Simulation summary

Calculations on NbCu [P4/mmm] with DFT-PBEsol yield a polycrystalline shear wave velocity of 2.595 km s⁻¹ and a Debye temperature (elastic) of 356.4 K.
Calculations on KCu3Se2 [P-3m1, No. 164] with DFT-PBEsol (remark: doubtful: two programs disagree under PBEsol) yield a mean atomic volume of 25 Å³/atom.